We ran PET-OMat-S (machine-learned potential) on rhombohedral GaAl4N5 (R3m) (pressure: 4 GPa) and found that its κl,avg (300 K) is 136.6 W/m-K, its 300 K lattice thermal conductivity (LTC) transverse to the c axis is 172.7 W/m-K and its mean phonon thermal conductivity κph at 300 K, excluding phonon-isotope scattering is 141.6 W/m-K.